crystal & symmetry & method & remark & result \\
\hline
Ga5AlN2As4 & P3m1 & PET-OMat-S (machine-learned potential) & - & arithmetic mean of the Voigt and Reuss shear moduli 34.16 GPa; VRH Young's modulus 88.72 GPa; elastic stiffness constant C11 109.6 GPa; elastic stiffness constant C12 58.40 GPa; elastic stiffness constant C13 40.02 GPa; elastic stiffness constant C33 169.0 GPa \\
PbO & I4/m & rVV10 & without LO-TO splitting & top zone-centre optical mode 474 1/cm \\
MoWS₄ & P-6m2 & PBEsol+DMFT & - & largest screened d-shell local moment in the paramagnetic phase 0.000 Bohr magnetons; largest unscreened (instantaneous) d-shell local moment 1.725 Bohr magnetons \\
HfZrMg₁₀ & C2/m & r2SCAN & - & volumetric mass density 3.219 g/cm^3; average nearest-neighbour interatomic distance 3.052 Å; mean separation ⟨d⟩ between hafnium and its 12 closest neighbors 3.144 Å; mean separation ⟨d⟩ between zirconium and its 12 closest neighbors 3.149 Å \\